Simulation summary

r²SCAN run on Ta4GeC3 in P63/mmc, #194, face: (0 0 1), rich: Ge finished: surface energy of the most stable (001) termination in the Ge-rich limit = 1.20 J m-2, work function of the most stable (001) termination in the Ge-rich limit = 5.55 eV